According to r²SCAN+D3(BJ)-ATM, neutral antisite Ga on the As sublattice (Ga_{As}) (next to 3 B) in InGaB2As4 [P1] (pure-element reservoirs, 32-atom supercell) has a formation enthalpy of 1.44 eV.
According to DFT-PBEsol, a Zr-for-Tl substitution (Zr_{Tl}) in PbTl2OsO6 [R-3] (1/6 substitution) (remark: doubtful) has a substitutional energy of -6.88 eV.
According to DFT-r2SCAN, a neutral As-site vacancy (V_{As}) in CuAu-I-type Ga2AsSb (pure-element reservoirs, 32-atom supercell) has a formation enthalpy of 3.64 eV.
At the DFT-HSE06 level, a neutral interstitial Cu atom (Cu_{i}) in sodium peroxide [P63/mmc] (supercell size: 32 atoms) shows a calculated largest Eg near the Fermi energy of 2.351 eV, a calculated HOMO-LUMO gap of 1.107 eV, a total magnetic moment per cell of 1 μB and a largest atomic spin magnetic moment of 0.373 μB.